Relaxed structures from a DFT study of Cu on Si's site at the 30° Shockley partial in Si (Fd-3m)

They can include metastable forms and reference structures, such as a clean host or a free molecule. Learned potentials proposed many of the starting structures, and made any amorphous part.

The defect in the perfect supercell (CuSi575, charge -1), relaxed in r2SCAN:
576
Lattice="20.0042 -18.8602 0 20.0042 18.8602 0 0 0 15.3993" pbc="T T T"
Si 22.222 -15.723 -0.001
Si 22.226 -13.365 0.003
Si 17.779 -12.58 -0.001
Si 24.448 -12.576 0.006
Si 17.782 -10.221 0.001
Si 24.45 -10.219 0.01
Si 13.337 -9.433 -0.002
Si 20.004 -9.433 0.005
Si 26.67 -9.428 0.015
Si 13.337 -7.075 0
Si 20.003 -7.075 0.006
Si 26.624 -7.073 0.036
Si 15.559 -6.288 0.003
Si 22.225 -6.289 0.009
Si 8.89 -3.929 -0.001
Si 15.558 -3.93 0.003
Si 22.224 -3.931 0.005
Si 28.88 -3.931 0.006
Si 11.113 -3.142 0.001
Si 17.781 -3.146 0.004
Si 24.446 -3.144 0.004
Si 11.113 -0.784 0.003
Si 17.781 -0.788 0.004
Si 24.448 -0.787 0.001
Si 6.665 0 0.001
Si 13.335 0.002 0.004
Si 20.004 -0.002 0.003
Si 6.667 2.357 0.003
Si 13.336 2.36 0.007
Si 20.004 2.355 0.002
Si 8.889 3.144 0.006
Si 15.561 3.141 0.005
Si 22.227 3.142 0
Si 8.891 5.5 0.01
Si 15.562 5.496 0.008
Si 22.227 5.5 -0.001
Si 11.112 6.285 0.013
Si 17.784 6.284 0.002
Si 11.119 8.638 0.018
Si 17.784 8.64 -0.001
Si 13.363 9.361 0.048
Si 28.825 -6.286 0.053
Si 18.887 -15.725 1.92
Si 18.891 -13.366 1.924
Si 25.561 -13.361 1.932
Si 14.447 -12.58 1.92
Si 21.114 -12.578 1.928
Si 14.448 -10.221 1.923
Si 21.115 -10.22 1.931
Si 27.784 -10.216 1.939
Si 10.004 -9.432 1.921
Si 16.67 -9.434 1.926
Si 23.337 -9.432 1.935
Si 10.004 -7.074 1.922
Si 16.67 -7.075 1.928
Si 23.319 -7.074 1.946
Si 29.996 -7.074 1.943
Si 12.226 -6.287 1.925
Si 18.892 -6.29 1.931
Si 32.233 -6.337 1.853
Si 32.216 -3.972 1.861
Si 5.555 -3.929 1.92
Si 12.224 -3.929 1.926
Si 18.891 -3.932 1.93
Si 25.554 -3.929 1.931
Si 34.434 -3.17 1.889
Si 7.778 -3.143 1.923
Si 14.446 -3.143 1.928
Si 21.113 -3.146 1.93
Si 27.777 -3.141 1.927
Si 1.104 -0.793 1.916
Si 7.778 -0.786 1.926
Si 14.446 -0.786 1.93
Si 21.114 -0.788 1.928
Si 27.779 -0.786 1.924
Si 34.442 -0.809 1.903
Si 3.327 -0.004 1.921
Si 10.001 0 1.929
Si 16.67 -0.002 1.93
Si 23.337 -0.002 1.926
Si 30.008 -0.017 1.901
Si 36.663 -0.015 1.91
Si 30.006 2.344 1.912
Si 36.669 2.345 1.916
Si 3.331 2.354 1.924
Si 10.001 2.357 1.931
Si 16.67 2.355 1.932
Si 23.337 2.356 1.925
Si 5.554 3.142 1.928
Si 12.224 3.142 1.934
Si 18.893 3.141 1.928
Si 25.56 3.142 1.922
Si 32.228 3.132 1.912
Si 12.226 5.498 1.938
Si 18.894 5.498 1.927
Si 25.561 5.5 1.921
Si 32.229 5.492 1.917
Si 7.779 6.287 1.935
Si 14.458 6.256 1.949
Si 21.116 6.285 1.924
Si 27.784 6.286 1.919
Si 21.117 8.643 1.923
Si 27.785 8.643 1.92
Si 10.003 9.428 1.94
Si 16.672 9.421 1.926
Si 23.339 9.43 1.921
Si 16.645 11.778 1.89
Si 23.34 11.787 1.919
Si 18.875 12.563 1.909
Si 25.561 12.574 1.92
Si 18.874 14.921 1.903
Si 21.1 15.71 1.913
Si 25.532 -6.287 1.956
Si 14.464 8.599 1.963
Si 20.001 -16.508 3.845
Si 22.224 -15.72 3.85
Si 15.558 -13.367 3.845
Si 17.78 -12.579 3.849
Si 11.115 -10.22 3.845
Si 13.337 -9.433 3.848
Si 13.336 -7.075 3.85
Si 8.894 -6.286 3.846
Si 8.89 -3.929 3.848
Si 28.893 -3.935 3.847
Si 35.55 -3.941 3.822
Si 31.123 -3.169 3.803
Si 4.439 -3.144 3.844
Si 4.442 -0.787 3.846
Si 31.116 -0.806 3.826
Si 37.779 -0.795 3.836
Si 26.671 0 3.849
Si 33.337 -0.014 3.83
Si 33.338 2.345 3.837
Si 26.671 2.357 3.847
Si 22.226 3.142 3.849
Si 28.896 3.137 3.838
Si 35.56 3.135 3.841
Si 22.228 5.499 3.848
Si 28.896 5.496 3.842
Si 24.45 6.286 3.846
Si 31.119 6.282 3.842
Si 24.451 8.644 3.845
Si 20.006 9.428 3.848
Si 26.673 9.432 3.844
Si 13.321 11.782 3.825
Si 19.997 11.786 3.835
Si 26.676 11.789 3.843
Si 15.548 12.561 3.825
Si 22.222 12.572 3.841
Si 22.219 14.929 3.838
Si 17.77 15.707 3.832
Si 19.998 18.854 3.842
Si 22.227 -13.362 3.853
Si 24.45 -12.574 3.857
Si 17.782 -10.221 3.852
Si 24.451 -10.216 3.86
Si 20.004 -9.434 3.856
Si 26.674 -9.431 3.864
Si 19.997 -7.076 3.861
Si 26.672 -7.073 3.867
Si 15.558 -6.288 3.853
Si 22.217 -6.289 3.868
Si 28.898 -6.292 3.873
Si 15.557 -3.93 3.853
Si 22.224 -3.931 3.856
Si 11.113 -3.143 3.851
Si 17.779 -3.146 3.854
Si 24.446 -3.144 3.856
Si 11.113 -0.785 3.854
Si 17.78 -0.788 3.855
Si 24.448 -0.787 3.852
Si 6.665 0 3.85
Si 13.335 0 3.856
Si 20.003 -0.002 3.853
Si 6.667 2.358 3.853
Si 13.336 2.357 3.86
Si 20.004 2.355 3.852
Si 8.89 3.145 3.856
Si 15.563 3.131 3.864
Si 8.892 5.502 3.86
Si 15.566 5.483 3.871
Si 11.115 6.288 3.863
Si 17.783 6.283 3.853
Si 11.113 8.645 3.866
Si 17.784 8.641 3.851
Si 13.339 9.424 3.862
Si 32.225 -3.936 5.745
Si 18.891 -15.721 5.771
Si 18.894 -13.363 5.774
Si 25.564 -13.357 5.782
Si 14.447 -12.578 5.77
Si 21.117 -12.575 5.778
Si 14.448 -10.22 5.773
Si 21.119 -10.217 5.781
Si 27.789 -10.211 5.791
Si 10.004 -9.431 5.77
Si 16.671 -9.433 5.777
Si 23.342 -9.431 5.786
Si 10.003 -7.073 5.772
Si 16.667 -7.075 5.78
Si 23.343 -7.073 5.788
Si 30.01 -7.068 5.804
Si 12.225 -6.287 5.775
Si 18.889 -6.29 5.784
Si 25.569 -6.289 5.795
Si 32.237 -6.294 5.774
Si 5.555 -3.928 5.769
Si 12.223 -3.929 5.777
Si 18.89 -3.932 5.779
Si 25.563 -3.931 5.778
Si 34.449 -3.153 5.753
Si 7.778 -3.142 5.773
Si 14.446 -3.143 5.779
Si 21.112 -3.145 5.779
Si 27.787 -3.148 5.774
Si 1.109 -0.788 5.767
Si 7.779 -0.784 5.775
Si 14.446 -0.785 5.782
Si 21.114 -0.788 5.778
Si 27.784 -0.79 5.771
Si 34.448 -0.794 5.758
Si 3.332 0 5.772
Si 10.001 0.003 5.779
Si 16.671 -0.005 5.783
Si 23.336 0 5.775
Si 30.009 -0.01 5.754
Si 36.671 -0.007 5.763
Si 30.006 2.35 5.761
Si 3.334 2.357 5.775
Si 10.002 2.361 5.782
Si 16.672 2.351 5.787
Si 23.337 2.357 5.774
Si 36.673 2.351 5.767
Si 5.557 3.145 5.778
Si 12.225 3.148 5.784
Si 18.894 3.14 5.778
Si 25.56 3.145 5.771
Si 32.229 3.137 5.763
Si 12.225 5.506 5.79
Si 18.895 5.498 5.777
Si 25.561 5.502 5.77
Si 32.229 5.495 5.767
Si 7.783 6.291 5.786
Si 14.449 6.29 5.787
Si 21.118 6.285 5.774
Si 27.783 6.289 5.764
Si 14.445 8.65 5.793
Si 21.119 8.643 5.771
Si 27.784 8.646 5.768
Si 10.008 9.434 5.796
Si 16.67 9.429 5.774
Si 23.341 9.43 5.77
Si 16.664 11.787 5.755
Si 23.345 11.788 5.761
Si 18.89 12.57 5.762
Si 25.565 12.574 5.766
Si 18.888 14.928 5.759
Si 21.111 15.714 5.765
Si 20.005 -16.504 7.696
Si 22.228 -15.716 7.7
Si 15.56 -13.363 7.696
Si 22.231 -13.358 7.703
Si 17.782 -12.576 7.699
Si 24.454 -12.57 7.708
Si 11.114 -10.218 7.695
Si 17.784 -10.218 7.702
Si 24.459 -10.212 7.711
Si 13.337 -9.432 7.698
Si 20.007 -9.432 7.706
Si 26.683 -9.424 7.719
Si 13.335 -7.075 7.7
Si 20.007 -7.075 7.707
Si 26.689 -7.067 7.723
Si 8.891 -6.286 7.697
Si 15.556 -6.289 7.704
Si 22.231 -6.289 7.712
Si 28.919 -6.285 7.746
Si 8.889 -3.928 7.698
Si 15.557 -3.931 7.703
Si 22.225 -3.931 7.703
Si 28.898 -3.928 7.702
Si 35.561 -3.931 7.682
Si 4.445 -3.141 7.694
Si 11.112 -3.141 7.701
Si 17.78 -3.148 7.705
Si 24.447 -3.145 7.7
Si 31.122 -3.146 7.675
Si 4.446 -0.784 7.697
Si 11.113 -0.783 7.704
Si 17.782 -0.791 7.706
Si 24.448 -0.787 7.698
Si 31.116 -0.788 7.682
Si 37.785 -0.789 7.689
Si -0.001 -0.001 7.693
Si 6.668 0.004 7.7
Si 13.335 0.005 7.707
Si 20.003 -0.002 7.703
Si 26.67 0 7.694
Si 33.34 -0.004 7.685
Si 6.671 2.362 7.704
Si 13.335 2.365 7.711
Si 20.005 2.355 7.702
Si 26.671 2.358 7.693
Si 33.34 2.353 7.689
Si 15.559 3.148 7.708
Si 22.227 3.143 7.699
Si 35.562 3.14 7.692
Si 8.893 3.151 7.707
Si 28.891 3.151 7.681
Si 8.896 5.51 7.713
Si 15.558 5.508 7.713
Si 22.229 5.5 7.698
Si 28.893 5.505 7.688
Si 11.118 6.3 7.717
Si 17.784 6.286 7.7
Si 24.451 6.287 7.696
Si 31.118 6.284 7.692
Si 17.785 8.642 7.698
Si 24.452 8.645 7.695
Si 11.119 8.659 7.727
Si 13.343 9.443 7.724
Si 20.008 9.429 7.695
Si 26.674 9.43 7.694
Si 13.336 11.802 7.724
Si 20.023 11.787 7.678
Si 26.673 11.788 7.694
Si 15.564 12.572 7.687
Si 22.24 12.574 7.685
Si 22.227 14.932 7.69
Si 17.78 15.714 7.686
Si 18.893 -15.718 9.621
Si 18.896 -13.36 9.624
Si 25.57 -13.351 9.633
Si 14.448 -12.576 9.621
Si 21.119 -12.573 9.628
Si 14.449 -10.219 9.623
Si 21.122 -10.215 9.631
Si 27.801 -10.2 9.646
Si 10.003 -9.432 9.621
Si 16.671 -9.433 9.626
Si 23.346 -9.428 9.637
Si 10.002 -7.074 9.622
Si 16.67 -7.075 9.627
Si 23.349 -7.071 9.637
Si 12.224 -6.288 9.625
Si 18.893 -6.29 9.63
Si 25.575 -6.285 9.648
Si 5.556 -3.927 9.62
Si 12.223 -3.929 9.626
Si 18.892 -3.933 9.629
Si 25.557 -3.928 9.625
Si 32.225 -3.921 9.606
Si 7.779 -3.14 9.623
Si 14.446 -3.143 9.628
Si 21.114 -3.146 9.628
Si 27.777 -3.141 9.622
Si 34.452 -3.145 9.609
Si 1.113 -0.784 9.618
Si 7.78 -0.782 9.626
Si 14.446 -0.785 9.629
Si 21.115 -0.788 9.627
Si 27.779 -0.783 9.618
Si 34.451 -0.789 9.61
Si 3.335 0.003 9.622
Si 10.002 0.007 9.629
Si 16.67 -0.002 9.628
Si 23.338 -0.001 9.624
Si 29.995 0.023 9.594
Si 36.674 -0.002 9.614
Si 3.338 2.361 9.625
Si 10.005 2.367 9.633
Si 16.671 2.355 9.629
Si 23.338 2.356 9.623
Si 29.999 2.373 9.604
Si 36.675 2.355 9.617
Si 18.894 3.142 9.626
Si 25.561 3.143 9.62
Si 32.228 3.141 9.614
Si 5.56 3.151 9.629
Si 12.226 3.159 9.637
Si 12.227 5.521 9.646
Si 18.895 5.499 9.625
Si 25.561 5.501 9.62
Si 32.23 5.498 9.618
Si 7.788 6.301 9.639
Si 14.451 6.305 9.64
Si 21.117 6.286 9.623
Si 27.784 6.286 9.618
Si 21.119 8.644 9.621
Si 27.785 8.643 9.62
Si 16.679 9.431 9.622
Si 23.341 9.43 9.62
Si 16.718 11.786 9.586
Si 23.341 11.788 9.617
Si 18.925 12.574 9.6
Si 25.563 12.574 9.62
Si 18.896 14.931 9.611
Si 21.116 15.718 9.615
Si 30.024 -9.407 9.659
Si 30.041 -7.048 9.688
Si 32.276 -6.276 9.696
Si 14.447 8.67 9.659
Si 20.006 -16.502 11.546
Si 15.56 -13.363 11.546
Si 17.782 -12.576 11.549
Si 11.114 -10.219 11.546
Si 13.337 -9.433 11.548
Si 13.336 -7.075 11.549
Si 8.891 -6.287 11.547
Si 8.89 -3.929 11.548
Si 28.889 -3.918 11.543
Si 35.57 -3.934 11.53
Si 4.444 -3.141 11.546
Si 31.092 -3.081 11.496
Si 4.447 -0.783 11.547
Si 24.448 -0.787 11.549
Si 37.787 -0.787 11.539
Si 31.101 -0.744 11.513
Si 0 0.001 11.543
Si 26.67 0.001 11.546
Si 33.336 -0.002 11.534
Si 26.671 2.357 11.545
Si 33.341 2.354 11.539
Si 22.227 3.142 11.549
Si 28.894 3.143 11.54
Si 35.562 3.14 11.542
Si 22.228 5.5 11.548
Si 28.894 5.5 11.543
Si 24.45 6.286 11.546
Si 31.118 6.283 11.544
Si 17.786 8.643 11.549
Si 24.451 8.644 11.545
Si 20.008 9.429 11.546
Si 26.673 9.43 11.545
Si 20.01 11.787 11.541
Si 26.673 11.788 11.545
Si 15.632 12.57 11.501
Si 22.23 12.573 11.543
Si 22.226 14.931 11.543
Si 17.782 15.719 11.536
Si 22.229 -15.713 11.55
Si 22.233 -13.356 11.553
Si 24.457 -12.566 11.558
Si 17.784 -10.219 11.551
Si 24.465 -10.207 11.562
Si 20.006 -9.432 11.554
Si 26.69 -9.414 11.573
Si 20.004 -7.075 11.554
Si 26.704 -7.056 11.576
Si 15.558 -6.288 11.552
Si 22.226 -6.288 11.557
Si 28.941 -6.272 11.633
Si 15.558 -3.93 11.552
Si 22.225 -3.93 11.553
Si 11.112 -3.142 11.551
Si 17.78 -3.146 11.553
Si 24.447 -3.144 11.552
Si 11.113 -0.784 11.553
Si 17.781 -0.788 11.553
Si 6.67 0.007 11.551
Si 13.335 0.003 11.554
Si 20.004 -0.002 11.552
Si 6.674 2.367 11.554
Si 13.336 2.361 11.557
Si 20.005 2.356 11.551
Si 15.561 3.142 11.553
Si 8.896 3.16 11.558
Si 8.905 5.522 11.564
Si 15.562 5.498 11.555
Si 11.124 6.331 11.572
Si 17.785 6.285 11.55
Si 11.138 8.702 11.595
Si 13.359 9.511 11.59
Si 13.426 11.887 11.654
Si 32.144 -4.015 13.334
Si 34.379 -3.201 13.428
Si 18.887 -15.725 13.47
Si 18.892 -13.366 13.474
Si 25.571 -13.349 13.482
Si 14.447 -12.578 13.471
Si 21.115 -12.577 13.477
Si 14.448 -10.22 13.473
Si 21.118 -10.218 13.479
Si 27.815 -10.186 13.497
Si 10.003 -9.432 13.471
Si 16.671 -9.433 13.476
Si 23.341 -9.43 13.483
Si 30.034 -9.344 13.52
Si 10.003 -7.074 13.472
Si 16.67 -7.075 13.477
Si 23.337 -7.072 13.482
Si 12.225 -6.288 13.474
Si 18.892 -6.289 13.479
Si 25.558 -6.286 13.488
Cu 32.233 -6.291 13.474
Si 5.556 -3.929 13.47
Si 12.224 -3.929 13.475
Si 18.892 -3.931 13.478
Si 25.557 -3.928 13.478
Si 7.778 -3.142 13.473
Si 14.446 -3.143 13.477
Si 21.114 -3.145 13.478
Si 27.779 -3.143 13.474
Si 1.109 -0.788 13.468
Si 7.779 -0.784 13.475
Si 14.447 -0.786 13.479
Si 21.115 -0.788 13.477
Si 27.779 -0.786 13.471
Si 34.433 -0.828 13.451
Si 3.333 0.001 13.472
Si 10.002 0.003 13.477
Si 16.67 -0.002 13.478
Si 23.337 -0.001 13.475
Si 30.002 -0.001 13.461
Si 36.656 -0.02 13.461
Si 36.667 2.342 13.466
Si 3.337 2.36 13.474
Si 10.003 2.362 13.48
Si 16.671 2.355 13.479
Si 23.338 2.356 13.474
Si 30.003 2.355 13.467
Si 12.226 3.15 13.481
Si 18.894 3.141 13.476
Si 25.56 3.143 13.471
Si 32.227 3.137 13.465
Si 5.56 3.151 13.478
Si 12.228 5.508 13.486
Si 18.894 5.499 13.475
Si 25.561 5.5 13.471
Si 32.229 5.495 13.468
Si 7.79 6.309 13.488
Si 14.455 6.284 13.479
Si 21.117 6.286 13.473
Si 27.784 6.286 13.469
Si 14.453 8.637 13.487
Si 21.118 8.643 13.472
Si 27.784 8.643 13.47
Si 16.675 9.426 13.474
Si 23.34 9.43 13.471
Si 16.679 11.784 13.461
Si 23.34 11.787 13.469
Si 18.898 12.568 13.468
Si 25.562 12.574 13.47
Si 18.887 14.926 13.462
Si 21.11 15.715 13.467
Si 30.057 -6.966 13.614
Si 31.118 -3.195 15.315
Si 13.271 11.668 15.294
Si 19.998 -16.513 15.395
Si 15.557 -13.369 15.395
Si 11.115 -10.219 15.396
Si 8.892 -6.287 15.397
Si 35.516 -3.973 15.353
Si 4.442 -3.144 15.395
Si 4.443 -0.787 15.397
Si 31.111 -0.824 15.372
Si 37.77 -0.808 15.384
Si 26.67 -0.001 15.397
Si 33.33 -0.024 15.376
Si 33.336 2.338 15.386
Si 26.671 2.356 15.396
Si 28.894 3.142 15.392
Si 35.557 3.132 15.39
Si 28.895 5.499 15.394
Si 24.45 6.286 15.396
Si 31.118 6.283 15.394
Si 24.451 8.644 15.396
Si 20.006 9.428 15.397
Si 26.673 9.43 15.395
Si 20.007 11.785 15.393
Si 26.673 11.788 15.395
Si 15.49 12.523 15.358
Si 22.228 12.572 15.394
Si 22.223 14.929 15.392
Si 17.742 15.691 15.376
Si 19.99 18.847 15.391
